Computed values

Calculations on rhombohedral NaCuF₂ (space group R3̄m, no. 166) with DFT (r2SCAN) yield a hole mass (in the ab plane) of 2.5 m_e. Calculations on Cu2Ga2Se3S (space group C2) with DFT (r2SCAN) yield a hole mass (at 26° from the normal to the ab plane) of 0.34 m_e, a hole mass (along b) of 0.85 m_e and a hole mass (at 26° from a) of 1.5 m_e. Calculations on monoclinic K₂VBr₅ (space group C2, no. 5) with r²SCAN+U+rVV10 yield a hole mass (at 25° from the normal to the ab plane) of 8.2 m_e and a hole mass (along b) of 25 m_e. With r²SCAN+rVV10, we obtain for orthorhombic C₈H₁₆B₂CaN₄ (space group Ccce, no. 68) a hole mass (along a) of 3.6 m_e, a hole mass (along c) of 3.9 m_e and a hole mass (along b) of 3.9 m_e. Calculations on monoclinic K₂NdHoTe₄ (space group P2/m, no. 10) with r²SCAN+rVV10 yield a hole mass (along a) of 0.38 m_e, a hole mass (along b) of 0.38 m_e and a hole mass (normal to the ab plane) of 2.1 m_e. With r²SCAN+rVV10, we obtain for monoclinic K₃PmCl₆ (space group P2₁/c, no. 14) a hole mass (normal to the ab plane) of 8.5 m_e, a hole mass (along b) of 37 m_e and a hole mass (along a) of 38 m_e. With r²SCAN+rVV10, we obtain for triclinic RbP₁₅ (space group P1̄, no. 2) a hole mass (at 7° from [1−10]) of 1.8 m_e, a hole mass (at 4° from [111]) of 4.7 m_e and a hole mass (at 15° from [11−1]) of 13 m_e. Calculations on monoclinic Cu₂ZrTeSe₂ (space group C2/m, no. 12) with DFT (r2SCAN) yield a hole mass (along b) of 0.21 m_e, a hole mass (at 11° from [10−1]) of 1.0 m_e and a hole mass (at 30° from the normal to the ab plane) of 1.3 m_e.